First-principles data

RbK2Bi in Fm-3m, Sr substituting for Rb, 1 in 8
functional: DFT-HSE06
remark: doubtful
net spin moment of the cell: 1 μB

Rh2AsBi (010) in P21/c, film thickness 9.8 Å
functional: DFT-r2SCAN
density of states within about 0.2 eV of the Fermi level: 0.365 states/eV per atom

Zr8C4O3 in C2/m, N substituting for C (site 3 of 3), 1 in 8
functional: HSE12s+SOC
density of states within about 0.4 eV of the Fermi level: 0.311 states/eV per atom

As2S2O in C2
functional: rev-vdW-DF2
remark: doubtful
hole mass (harmonic mean over directions): 1.481 m_e

LiBaP in P-6m2, Sc substituting for Ba, 1 in 8
functional: DFT-HSE06
calculated widest gap near the Fermi level: 1.063 eV
calculated gap between filled and empty levels: 0.000 eV
net spin moment of the cell: 1 μB
largest spin moment on one atom: 0.328 μB

PtMgBaGe2 (100) in I-4m2, film thickness 8.8 Å
functional: DFT-r2SCAN
surface energy: 0.8 J/m²

Al3InP2As2 in P3m1, Al_{In}× defect, 72 atoms per supercell
functional: evGW@r2SCAN
calculated widest gap near the Fermi level: 2.320 eV
calculated gap between filled and empty levels: 2.320 eV

Ga8TeSe5S2 in P3m1, S_{Ga}× defect (site 7 of 8), 48 atoms per supercell
functional: r2SCAN+D3(BJ)
net spin moment of the cell: 0.994 μB
largest spin moment on one atom: 0.221 μB

Ru2V3 (110) in P4/mmm, film thickness 8.4 Å
functional: MACE-MPA-0 (machine-learned potential)
surface energy: 2.3 J/m²

Mn in I-43m, Cu_{Mn} defect (site 1 of 4), substitution level 1/29
functional: BEEF-vdW
density of states within about 0.4 eV of the Fermi level: 1.176 states/eV per atom
spin polarisation near the Fermi level: 5.26 %
net spin moment of the cell: 5.462 μB
largest spin moment on one atom: 2.227 μB

Ta3CSe3 in R-3, free-standing 2D crystal, thickness 1 layer
functional: HSE06+D3(BJ)
remark: doubtful
calculated band gap: 0.3 eV

CoGeTe (001) in Pbca, film thickness 16.5 Å
functional: r2SCAN+rVV10
calculated smallest direct gap: 0.396 eV
experimental value: bulk CoGeTe (orthorhombic, Pbca): band gap = 0.6 eV (approximate)

AgHg2BSe4 in I-4, (100) surface, 8.6 Å film
functional: HSE12
electron affinity: 3.9 eV

cubic perovskite TaKO3, Y_{Ta} defect, substitution level 1/7
functional: DFT-r2SCAN
lattice constant a: 4.063 Å
mean distance from the doped site to its 6 nearest neighbours: 2.205 Å
change in volume per atom: 5.133 %

β-MoB2 in R-3m, Sc_{Mo} defect, substitution level 1/8
functional: BEEF-vdW
substitution energy: -0.6 eV

NiLa2Ba2Te2O12 in R-3, V_{O}× defect (next to 1 Te), 38 atoms per supercell
functional: DFT-r2SCAN
net spin moment of the cell: 4 μB
largest spin moment on one atom: 1.690 μB

stannite-type ZnCu2GeS4, Au_{Zn} defect, substitution level 1/5
functional: DFT-r2SCAN
lattice constant a: 5.313 Å
lattice constant c: 10.57 Å
mean distance from the doped site to its 4 nearest neighbours: 2.468 Å
change in volume per atom: 0.762 %

NaLi2BiBr6 in R3, neutral Bi interstitial, 40-atom cell, from the pure elements
functional: WC
remark: doubtful: it includes the strain energy of another functional's geometry
formation energy: 2.2 eV

W4VGe2Si8 in Fmm2, v_{W}× defect (next to 1 Ge and 9 Si), 45-atom cell, chemical potentials of the pure elements
functional: TM
remark: doubtful: it includes the strain energy of another functional's geometry
formation energy: 3.7 eV

CdRb2F2Cl2 (100) in I4/mmm, film thickness 9.1 Å
functional: DFT (LDA)
remark: doubtful: it includes the strain energy of another functional's geometry
surface energy: 0.4 J/m²

HfTa5C6 in P4/mmm, neutral Hf-on-Ta antisite (site 2 of 3), 48-atom cell
functional: DFT-HSE06
density of states within about 0.4 eV of the Fermi level: 0.242 states/eV per atom

PdTl2ClBr3 (010) in Amm2, film thickness 10.1 Å
functional: DFT-HSE06
calculated smallest direct gap: 2.379 eV

RuIrSr4O8 in Cmmm
functional: DFT-r2SCAN
remark: doubtful: differences from other cells or methods may come from unequal k-meshes, smearings or other settings
largest spin moment on one atom: 1.363 μB

Mg2Ge2Sb3As in C2
functional: PET-OMat-S+D3(BJ) (machine-learned potential)
bulk modulus: 45 GPa

Al4InPSb4 in I-4
functional: MGGAC
hole mass (harmonic mean over directions): 0.319 m_e

BiSb3SeTe5 in Pm
functional: r2SCAN+D3(BJ)
volume: 32 Å³ per atom

TaIrRh in P63/mmc, (10-10) surface, 15.2 Å film
functional: DFT-PBEsol
density of states within about 0.2 eV of the Fermi level: 0.689 states/eV per atom

Ni2Mo (10-11) in P6/mmm, film thickness 10.2 Å
functional: DFT-r2SCAN
surface energy: 2.8 J/m²

Ga4Pd2RuCa in R-3m, Sr_{Ca} defect, substitution level 1/4
functional: DFT-PBEsol
substitution energy: 0.0 eV

Mo3NbS2Se6 in P-6m2
functional: HSE06+D3(BJ)
density of states within about 0.4 eV of the Fermi level: 0.158 states/eV per atom

Fe3Co2Pt4Ni in Pmm2, Pd substituting for Pt (next to 8 Fe, 1 Ni and 3 Pt), 1 in 16
functional: DFT-PBEsol
lattice constant a: 2.647 Å
lattice constant b: 3.661 Å
lattice constant c: 13.15 Å
mean distance from the doped site to its 12 nearest neighbours: 2.636 Å
change in volume per atom: -0.082 %

Bi2HgCaBa (110) in Cmc21, film thickness 9.4 Å
functional: MS-PBEl
remark: doubtful: it includes the strain energy of another functional's geometry
surface energy: 0.5 J/m²